Simulation summary

Crystal & Space group & Functional & Result \\
\hline
Ba2CuAgAu6 & C2/m & r²SCAN & mean Bader charge on barium atoms 1.42 e; mean Bader charge on copper atoms 0.24 e; mean Bader charge on silver atoms 0.00 e; mean Bader charge on gold atoms -0.51 e \\
ordered Zr0.75Ti0.25Zn2 & R3m, #160 & r²SCAN & mean Bader charge on zirconium atoms 1.15 e; mean Bader charge on titanium atoms 0.98 e; mean Bader charge on zinc atoms -0.55 e \\